Task: estimate the HSE06 result for Nb on Hf's site next to Zr on Hf's site in monoclinic HfO2 (space group P21/c) (charge 0, spin 1/2, about C1 symmetry, nucleus: Hf with 7 O at 2.04 to 2.24 Å, 3.41 Å from the atom with the most spin).
Answer: N↑ − N↓ in the atom's Voronoi cell 0.006 electrons, s-orbital spin population in the atom's PAW sphere 0.001 electrons and integrated d spin density inside the atomic PAW sphere 0.005 electrons